Calculated properties

r2SCAN run on orthorhombic Pt5Ga3 (space group Pmma), neutral Pt-site vacancy (V_Pt), Pt-rich finished: formation energy = 0.9 eV
r2SCAN run on Mo6Ni3GaN2 (space group C2), neutral N vacancy, N-rich finished: formation energy = 1.3 eV
r2SCAN run on trigonal In2Cr2Ti7N8 (space group P-3m1), neutral In-site vacancy (V_In), In-rich finished: formation energy = 0.2 eV
r²SCAN+rVV10 run on rhombohedral KPb2BiSe2S2 (space group R-3m), neutral Pb-site vacancy (V_Pb), Pb-rich finished: formation energy = 3.3 eV